Calculated properties

The point defect $\mathrm{Si_{P}}$ in zinc-blende GaP (charge 0, spin 1/2, about Cs symmetry, nucleus: P with 4 Ga at 2.36 to 2.39 Å, 3.82 Å from the atom with the most spin, mean of 2 alike) was studied in hybrid DFT (HSE06) (remark: probably depends on the cell's size; sensitive to the k-mesh), where its net spin on the atom (in its Voronoi cell) equals 0.052 electrons, its net s spin on the atom (in its PAW sphere) equals 0.002 electrons and its net p spin on the atom (in its PAW sphere) equals 0.033 electrons. Within r2SCAN on HSE06 geometries, the point defect $\mathrm{Au_{Si}}$ in 4H-SiC (4H polytype, charge -2, spin 1/2, on the hexagonal site of Si, about Cs symmetry, nucleus: Si with 4 C at 1.84 to 1.90 Å, 3.07 Å from the atom with the most spin, mean of 2 alike) is found to have a net spin on the atom (in its Voronoi cell) of 0.018 electrons.